rhombohedral CuLiTeI6 (R3, No. 146)
functional: r2SCAN+rVV10
electron effective mass: 2.28 mₑ

LiLa2FeO6 (R-3)
functional: r²SCAN
electron effective mass: 3.07 mₑ

trigonal BeCaAsI (P-3m1, No. 164)
functional: r²SCAN
electron effective mass: 0.43 mₑ

wurtsalt ZrZnN2 (P3m1, No. 156)
functional: r²SCAN
electron effective mass: 1.40 mₑ